{"compound": "trigonal tantalum disilicide", "space_group": "P3₁12", "system": "sodium atom occupying a silicon lattice site, 1 in every 18 substituted", "method": "DFT (r2SCAN)", "substitution energy [eV]": 3.0}
{"compound": "Fe2Co3Ga", "space_group": "P-3m1", "system": "(10-10) surface, 10.3 Å film", "method": "DFT (r2SCAN)", "work function [eV]": 4.4}
{"compound": "trigonal RbKGeF₆", "space_group": "P3m1", "method": "DFT-PBEsol", "remark": "doubtful", "hole mass (harmonic mean over directions) [m_e]": 7.606, "longitudinal speed of sound in a polycrystal [km/s]": 3.328, "transverse speed of sound in a polycrystal [km/s]": 1.791, "elastic Debye temperature [K]": 241.4}
{"compound": "monoclinic Al₂V₂O₇(001) slab", "space_group": "C2/c", "system": "14.5-Å-thick slab", "method": "r2SCAN+D3(BJ)-ATM", "surface energy [J/m2]": 1.4}
{"compound": "AgInS2O8", "space_group": "C2/m", "method": "GAM", "volume [Å³/atom]": 14}
{"compound": "Ba2IrCu", "space_group": "R3m", "system": "neutral Cu vacancy, 28-atom cell, from the pure elements", "method": "DFT (r2SCAN)", "formation energy [eV]": 0.8}
{"compound": "orthorhombic In₄GaP₄Sb(010) slab", "space_group": "Imm2", "system": "8.4-Å-thick slab", "method": "DFT-PBEsol", "electron affinity [eV]": 4.1}
{"compound": "tetragonal BaLa₃", "space_group": "P4/mmm", "method": "HISS", "density of states within about 0.2 eV of the Fermi level [states/eV per atom]": 1.342, "mean Fermi velocity [10⁵ m/s]": 3.242}